Simulation summary

compound & symmetry & theory & lowest ω$_{opt}$(Γ) (< 0 if imaginary) [cm^-1] \\
\hline
YZn$_{2}$Ge$_{2}$ & Cmcm & PET-MAD-S 1.6 (machine-learned potential) & 53.52 \\
Nb2WMo8 & C2/m & PBEsol & 113.0 \\
CuAu$_{2}$Te$_{4}$ & C2/m & PET-OMAD-S (machine-learned potential) & 38.70 \\
MgAl$_{2}$GeN$_{4}$ & I$\bar{4}$2m & PET-OMat-S (machine-learned potential) & 277.5 \\
Au$_{7}$In$_{6}$Sb$_{2}$ & P$\bar{3}$m1 & PET-OMAD-S (machine-learned potential) & 17.29 \\
Au$_{5}$Ag$_{2}$Cu & I4/mmm & PET-OMAD-S (machine-learned potential) & 54.98 \\
monoclinic KTi3O6 & P2_1/m & SevenNet-0 (machine-learned potential) & 73.07 \\
ScPt2Zn & P63/mmc & PET-OMAD-S (machine-learned potential) & 54.88 \\
In$_{6}$PSb$_{5}$ & C2 & PBEsol & 37.86 \\
RuNbO$_{4}$ & P$\bar{4}$2$_{1}$m & PBEsol & 137.0 \\
Sc$_{2}$Zr$_{3}$N$_{4}$ & P$\bar{3}$m1 & MACE-MPA-0 (machine-learned potential) & 67.59 \\
Ta$_{3}$W$_{2}$Mo$_{3}$ & Immm & EAM (force field) & 74.62 \\
Sc2Ru3In & Cmmm & PET-OMAD-S (machine-learned potential) & 90.22 \\
Cr$_{3}$Pd$_{2}$ & I4/mmm & PBEsol & 98.76 \\
ScV$_{2}$B$_{6}$ & P6/mmm & SevenNet-l3i5 (machine-learned potential) & 214.6 \\
NbNi$_{2}$Al$_{5}$ & I4/mmm & MACE-MPA-0 (machine-learned potential) & 136.6 \\
TmVO4 & I41/a & PET-OMat-S (machine-learned potential) & 107.6 \\
Ta2WMo & P4mm & EAM (force field) & 111.4 \\
BaAuIn$_{2}$Si & I4mm & PBEsol & 70.34 \\
CaAg$_{2}$GaS$_{4}$ & I$\bar{4}$2m & PBEsol & 14.38 \\
TaW$_{2}$Mo$_{4}$ & Cm & EAM (force field) & 108.4 \\
MnNi$_{3}$Zn$_{2}$ & P$\bar{3}$m1 & r²SCAN & 85.44 \\
SrInClBr$_{2}$ & P2$_{1}$/m & PBEsol & 27.53 \\
MgMn$_{2}$O$_{8}$ & P$\bar{3}$m1 & rVV10 & -43.71 \\
Ba$_{6}$Sr$_{2}$Pd & Fm$\bar{3}$m & PBEsol & 32.93 \\
SrAu$_{2}$Ge$_{2}$ & P4/nmm & PET-OMat-S (machine-learned potential) & 22.21 \\
Y6AlSb2 & P-62m & PBEsol & 44.86 \\
Sc$_{4}$Rh$_{2}$CuZn & R$\bar{3}$m & PBEsol & 80.68 \\
MgIrO4 & P21/c & MACE-MPA-0 (machine-learned potential) & 106.4 \\
PdAu3Al & C2/m & SevenNet-0 (machine-learned potential) & 30.23 \\
Y$_{5}$Sc$_{4}$In$_{4}$ & I4/m & MACE-MPA-0 (machine-learned potential) & 35.90 \\
AgBSe$_{2}$ & P$\bar{1}$ & PET-MAD-S 1.6+D3(BJ) (machine-learned potential) & 43.70 \\